According to r²SCAN+rVV10, hydroxylated bixbyite In2O3(111) (3.4 bridging OH nm⁻²) after exchange of 1.1 OH nm⁻² for F (surface area of 1.78 nm² per cell) has a ⟨q_Bader⟩ before modification, surface In sites taking up 1 added F of 1.97 e, a mean Bader charge of surface In bonded to 1 added F, after modification of 1.99 e, a ⟨d(In–O)⟩ of the intact back bonds before modification for surface In bonded to 1 of the added F atoms of 2.204 Å and a dbb(In–O), mean over intact back bonds, after modification, surface In bonded to 1 added F of 2.196 Å. According to HISS, defect-free O site near the all-amorphous interface of HfO2 on In3GaZn2O8 (6.6 Å into the amorphous In3GaZn2O8 from interface 2, total charge +1, reaction: O-H → H on another O, sought towards the channel's middle) (remark: one path at one site in one model; may include a change elsewhere in the stack; not checked against measurements) has an energy barrier from the initial state to the transition state of 1.54 eV, an Ea,rev of 1.63 eV and a ΔE = E_final − E_initial of -0.09 eV. According to r²SCAN-D4//ωB97X-D3(BJ), the gas-phase insertion pathway from RhCl(PF3)2 + SiH2 to Rh(SiH2Cl)(PF3)2 (remark: the same calculation in ωB97M-V missed its lab check on activation energies) has an enthalpy of activation at 298 K (singlet pathway, from separated reactants) of -212.2 kJ mol⁻¹. According to binary-encounter-Bethe (BEB) theory on Hartree-Fock orbitals with an ωB97M-V threshold, gaseous dmp (name: 3-dimethylaminopropyl radical) has a maximum total electron-impact ionization cross section of 15.4 Å². According to r²SCAN with semicore states, a Zn atom (bonded to 4 O at 1.96 to 2.06 Å) in amorphous indium-zinc oxide (1:1 In:Zn) (melt-quench model no. 4, without defects) (remark: such values missed their lab check; a learned potential made the glass) has a ⁶⁷Zn C_Q of 37.2 MHz. At the r2SCAN meta-GGA level, Mo on Al's site in CuAl2 in I4/mcm shows a defect relaxation volume (192-site supercell) of -2.2 Å³, a minimum interatomic distance between the defect atom and Al of 2.55 Å, an off-center displacement of the Mo defect atom of 0.36 Å and a Bader charge on the Mo point-defect atom of -0.61 e. At the B3LYP-D4/C-PCM level, the oxidation of the Si-H bond in the SiGe cluster model SiH2(GeH3)-H by aqueous peracetic acid (stepwise oxidative pathway, 1 M etchant, 3 added explicit waters) (remark: this method missed its lab check) shows a ΔG(lower → upper point) at T = 25 °C using the barrier-determining pair from ωB97M-V of 119.5 kJ mol⁻¹. According to r²SCAN+rVV10//rev-vdW-DF2, loss of one Cl atom from adsorbed SiCl2I to the surface, forming SiClI* and Cl*, on Si-terminated MoSi2(112) in the tetragonal phase (remark: not checked against measurements) has a reaction energy with each species adsorbed separately of -0.42 eV. At the r²SCAN+rVV10 level, the reaction AlMe2(OiPr) → AlMe(OiPr)* + Me* (AlMe2(OiPr) = isopropoxodimethylaluminium) at a full inhibitor layer of butanethiol (bound by BuSH → C4H9S* + ½ H2; 5.7 per nm²), less one molecule per cell, on pristine Ru(0001) (A = 1.57 nm² per cell) shows a Bader net atomic charge of the reacting Al at the saddle point of 2.25 e and a Bader net atomic charge of the reacting C at the saddle point of -0.31 e. According to HSE06-D3(BJ)//r²SCAN+rVV10, the reaction O-H* + TaCl5 → O-TaCl4* + HCl (first ligand exchange) on hydroxyl-covered α-Al2O3(0001) surface bearing 15.3 bridging OH groups nm⁻² (A = 1.37 nm² per surface cell) (remark: not checked against measurements) has an adsorption energy before reaction (negative if bound) of -1.66 eV, an energy change on going from the separated reactants to the separated products of -1.04 eV, a ΔE_rxn from the separated reactants to the separated products, at the most favourable site found of -1.97 eV, an E_rxn with the gaseous product still adsorbed, relative to the separated reactants of -1.54 eV and an energy cost of desorbing the gaseous product from the surface of 0.50 eV. At the PBE0-D3(BJ)/SMD//B3LYP-D4 level, the reaction in water of the HF2⁻ anion with the silicon nitride model compound Si(NH2)3-NH2 to break the Si–N bond (extra explicit waters: 3, etchant: 1 M, mechanism: associative) (remark: this method missed its lab check; ωB97M-V's Si-N barriers are far below those from measured etch rates) shows a largest free energy barrier at 25 °C measured from the reactants or any preceding minimum of 35.2 kJ mol⁻¹ and a log10 of the Eyring rate constant per bond (s⁻¹) at 25 °C and 1 M etchant of 6.6. At the ωB97M-V/C-PCM//B3LYP-D4 with no outer waters level, the reaction of [Co(H2O)6]²⁺ with CH3O3S⁻ in water to give [Co(CH3O3S)(H2O)5]⁺ and H2O (ligand, in any protonation state: methanesulfonate) (remark: the same calculation in ωB97M-V/SMD missed its lab check) shows a log₁₀ K_bind (25 °C) of 6.2.